When Ta₂CN [P6̄m2, No. 187] is calculated with PBE (remark: doubtful: it includes the strain energy of another functional's geometry), the configurational energy relative to the ordered Imm2 structure containing 62% unlike pairs is -5.992 meV per atom. When tantalum titanium nitride (TaTiN₂) [P6̄m2, No. 187] is calculated with LDA (remark: doubtful: it includes the strain energy of another functional's geometry), the configurational energy relative to the ordered Imm2 structure containing 62% unlike pairs is -7.392 meV per atom.